Calculated properties

DD-RSH-CAM predicts that the Au interstitial (Au_i) in wurtzite BeO (remark: this charge state isn't settled) has a minimum Au–Be interatomic distance in charge state -2 of 2.04 angstrom, a minimum Au–Be interatomic distance in charge state -3 of 2.01 angstrom and a minimum Au–Be interatomic distance in charge state -5 of 2.02 angstrom.